the strontium copper oxide SrCu2O3 [Cmmm, no. 65] was studied in r2SCAN+U, where its net magnetic moment equals 0.0 μB/atom.
the lutetium mercury oxide Lu2HgO4 [C2/m, no. 12] was studied in r2SCAN meta-GGA, where its density equals 10.39 g/cm³, its energy above competing phases equals 17 meV/atom and its cohesive energy equals 5.78 eV/atom.